First-principles data

Task: estimate the transition-state theory on rev-vdW-DF2//r²SCAN+rVV10 (no better than guessing on published processes) result for the initial uptake of tetrakis(dimethylamido)molybdenum after the inhibitor acetylacetone (enol) (100 Pa; a full layer wherever it stays) on TiN(100) (bare) versus OH-terminated a-SiO2 at 4.1 per nm² (at 10 Pa precursor) (remark: this method missed its lab check on sticking probabilities; first steps on ideal surfaces, not a film's selectivity; one patch of a glass that a learned potential made; the slab has a lower form; this approach missed its lab check on selectivity; uptake on SiO2 may be too high; uptake on TiN(100) may be too low).
Answer: decimal log of the ratio of uptake rates on TiN(100) and on SiO2 at 150 °C -48.2, decimal log of the ratio of uptake rates on TiN(100) and on SiO2 at 250 °C -41.0 and decimal log of the ratio of uptake rates on TiN(100) and on SiO2 at 350 °C -36.1